Simulation summary

formula  system  method  remark  result
ruthenium (0001) surface with an ordered (2×2) oxygen adlayer in hcp hollows at 1/4 monolayer coverage  reaction Ru(tmm)(CO)3 → C7H5O3Ru* + H* (by C-H scission, on the surface's metal atoms; Ru(tmm)(CO)3 = tricarbonyl(trimethylenemethane)ruthenium) at a full inhibitor layer of (dimethylamino)trimethylsilane (bound by SiMe3(NMe2) → SiC3H9* + C2H6N*; 1.1 per nm²), 1.76 nm² slab cell, gas phase at 10 Pa  transition-state theory on r2SCAN+rVV10  not checked against measurements; the inhibitors move aside, over an unknown barrier; with estimated vibrations  Ea(from adsorbed state, 250 °C) in the Arrhenius rate law 0.69 eV; log10 of the pre-exponential factor for the reaction from the adsorbed state in s⁻¹ at 250 °C 14.2; log10[k(250 °C)/s⁻¹] for the adsorbed precursor state reacting 7.5; base-10 logarithm of the reactive sticking coefficient, 250 °C 0.0
a-SiO₂ with a surface OH coverage of 4.1 per nm²  tris(methylcyclopentadienyl)yttrium adsorbed on a full inhibitor layer of (dimethylamino)trimethylsilane (bound by SiMe3(NMe2) + H* → SiC3H9* + C2H7N; 2.8 per nm²), less one molecule per cell,, simulation cell cross-section 1.45 nm²  HSE06-D3(BJ)//r2SCAN+rVV10  not checked against measurements; one patch of a glass that a learned potential made; the slab has a lower form  adsorption energy for molecular (undissociated) adsorption, negative if favorable -1.03 eV